First-principles data

DD-PBE0 on HSE06 geometries run on monoclinic HfO2 (space group P21/c), Lu on Hf's site next to Lu on Hf's site, charge -1, spin 1/2, about C1 symmetry, nucleus: O with 2 Hf at 2.00 to 2.12 Å and 1 Lu at 2.15 Å, 2.85 Å from the atom with the most spin (remark: this charge is never the stable one) finished: Fermi contact hyperfine coupling a_iso of ¹⁷O = -7.95 MHz, electron–nuclear dipolar coupling constant T for ¹⁷O (A∥ = A_iso + 2T) = -6.64 MHz, quadrupolar coupling constant χ of oxygen-17 = -1.17 MHz, site spin magnetisation (Voronoi-cell integration) = 0.037 electrons